{"compound": "LuScO3", "space_group": "P63/mmc", "system": "(11-20) surface, 7.0 Å film", "method": "GGA-PBEsol", "surface formation energy [J/m2]": 1.34}
{"compound": "tetragonal ScRhPtIn", "space_group": "No. 119", "system": "(100) surface, 8.5 Å film", "method": "MACE-MPA-0 (machine-learned potential)", "surface formation energy [J/m2]": 1.30}
{"compound": "tetragonal TaSe₄", "space_group": "No. 124", "system": "(110) surface, 16.7 Å film", "method": "MACE-MPA-0 (machine-learned potential)", "surface formation energy [J/m2]": 0.07}
{"compound": "WIr5Al4", "space_group": "P4/mmm", "system": "(110) surface, 6.2 Å film", "method": "r2SCAN meta-GGA", "surface formation energy [J/m2]": 2.52}
{"compound": "monoclinic SbAlTe₃", "space_group": "No. 11", "system": "(010) surface, 4.0 Å film", "method": "r2SCAN meta-GGA", "surface formation energy [J/m2]": 0.12}
{"compound": "orthorhombic IrB₂", "space_group": "No. 59", "system": "(100) surface, 7.8 Å film", "method": "GGA-PBEsol", "surface formation energy [J/m2]": 2.13}
{"compound": "tetragonal Hf₄IrAu", "space_group": "No. 123", "system": "(110) surface, 6.8 Å film", "method": "r2SCAN meta-GGA", "surface formation energy [J/m2]": 1.97}
{"compound": "monoclinic Ca₅MgS₆", "space_group": "No. 12", "system": "(010) surface, 5.9 Å film", "method": "GGA-PBEsol", "surface formation energy [J/m2]": 1.05}
{"compound": "rhombohedral Sr₃Ca₅", "space_group": "No. 166", "system": "(112̄0) surface, 4.0 Å film", "method": "MACE-MPA-0 (machine-learned potential)", "surface formation energy [J/m2]": 0.40}
{"compound": "LaAlWO6", "space_group": "P312", "system": "(11-20) surface, 5.1 Å film", "method": "HSE06 hybrid DFT", "surface formation energy [J/m2]": 0.89}
{"compound": "Ga2PSb", "space_group": "C2/m", "system": "(010) surface, 7.3 Å film", "method": "HSE06 hybrid DFT", "remark": "doubtful: it includes the strain energy of another functional's geometry", "surface formation energy [J/m2]": 0.52}
{"compound": "trigonal Hf₂VCN₂", "space_group": "No. 156", "system": "(112̄0) surface, 6.3 Å film", "method": "HSE06 hybrid DFT", "remark": "doubtful: it includes the strain energy of another functional's geometry", "surface formation energy [J/m2]": 3.00}